First-principles data

| Formula | Case | Method | Remark | Result |
|---|---|---|---|---|
| bilayer of a-Y₂O₃ on top of a-SiO₂ | Y atom (bonded to 6 O at 2.17 to 2.45 Å; 0.3 Å into the amorphous SiO2 from the interface) in a stack | DFT-HSE06 | one small model of the interface | intrinsic-atomic-orbital (IAO) charge of Y (ground state) 1.36 e |
| a free-standing (111) film of 5 cation layers cut from rhombohedral (R3) HfO2 | indexed on a 5.1 × 5.1 × 5.1 Å cell, at +1.5% biaxial strain, bare, faces named by its polarization as cut | LDA on r²SCAN+rVV10 geometries | not checked against measurements; the film left that phase as it relaxed, and what it became depends on the search | excess energy per surface area (mean of both faces, relative to the equally strained crystal) 1.130 J/m²; energy relative to the bulk monoclinic (P21/c) phase without strain 538.5 meV per cation; vacuum level at the polarization's positive face minus that at its negative face -1.90 eV |
| clean (001) face of TiSi₂ in the C54 structure | intact adsorbed BCl3, at a coverage of 0.64/nm² | r²SCAN on r²SCAN+rVV10 geometries | the thin slab distorts; the surface is metastable, as it has a lower form | work function with the adsorbate 4.05 eV |
| H₂SO₄-facilitated splitting of the Si–N linkage of Si(NH₂)₃-N(SiH₃)₂ (a molecular model of silicon nitride) by water in aqueous media | microsolvated by 3 additional H2O, c(preassociated etchant) = 1 mol/L, associative path | PBE0-D3(BJ)/SMD//B3LYP-D4 | this method missed its lab check | Gibbs energy of the reactant complex relative to the separated reactants (25 °C) -32.2 kJ/mol; Gibbs energy of the first transition state relative to the separated reactants (Si-O forms, 25 °C) -16.3 kJ/mol; Gibbs energy of the first intermediate relative to the separated reactants (adduct, 25 °C) -39.3 kJ/mol; Gibbs energy of the second intermediate relative to the separated reactants (adduct, 25 °C) -89.3 kJ/mol; Gibbs energy of the third transition state relative to the separated reactants (H transfer, 25 °C) -42.9 kJ/mol; Gibbs energy of the third intermediate relative to the separated reactants (adduct, 25 °C) -43.3 kJ/mol |